BEEF-vdW on rescaled rev-vdW-DF2 geometries run on Mo substituting for one Si atom in the top layer of the Ni/Si-terminated NiSi(010) surface, lattice constants ordered b < a < c (remark: the same calculation in rev-vdW-DF2 missed its lab check on pure metals) finished: substitution energy (Mo taken from solid Mo, Si returned to solid Si) = 2.18 eV, segregation energy (from the like site 5.0 Å deep, negative if this site is favored) = -0.61 eV
r2SCAN+rVV10 on rescaled rev-vdW-DF2 geometries run on Mo(110) with one Mo atom 4.4 Å below the surface replaced by H, H off-centre in the vacancy, vacancy formation energy included (remark: the same calculation in rev-vdW-DF2 missed its lab check on pure metals) finished: substitution energy (H taken from gaseous ½ H2, Mo returned to solid Mo) = 2.71 eV
rev-vdW-DF2 run on substitutional Nb at a top-layer Si site of the Si-terminated NbSi2(10-12) surface (remark: this method missed its lab check on pure metals) finished: substitution energy (Nb taken from solid Nb, Si returned to solid Si) = 1.84 eV, segregation energy (from the like site 4.1 Å deep, negative if this site is favored) = -0.01 eV
rev-vdW-DF2 run on substitutional Sc replacing one Si atom in the outermost plane of the Si-terminated MnP-type RhSi(011) surface, lattice constants ordered b < a < c (remark: this method missed its lab check on pure metals) finished: substitution energy (Sc taken from solid Sc, Si returned to solid Si) = -0.39 eV, segregation energy (from the like site 4.2 Å deep, negative if this site is favored) = -1.32 eV
PBEsol on r2SCAN geometries run on amorphous Ta40W35Si25 with one W atom replaced by Sb, averaged over sites (remark: not checked against measurements; a learned potential made the glass; only 2 sites gave a value) finished: substitution energy (against bulk Sb and bulk W) = 1.31 eV
RPBE on r2SCAN geometries run on Zn on Ru's site in amorphous Ru46W28N26, mean over sites (remark: not checked against measurements; a learned potential made the glass; only 2 sites gave a value) finished: substitution energy (against bulk Zn and bulk Ru) = 0.12 eV
BEEF-vdW on rescaled rev-vdW-DF2 geometries run on Ir in place of one Al atom 5.7 Å below the Al-terminated NiAl(100) surface (remark: the same calculation in rev-vdW-DF2 missed its lab check on pure metals; the clean slab may be magnetic) finished: substitution energy (Ir taken from solid Ir, Al returned to solid Al) = 1.42 eV
rev-vdW-DF2 run on NiSi2(111) slab with one Pd atom substituted at the Ni site 3.8 Å below its Si-terminated surface (remark: this method missed its lab check on pure metals) finished: substitution energy (Pd taken from solid Pd, Ni returned to ferromagnetic solid Ni) = 0.64 eV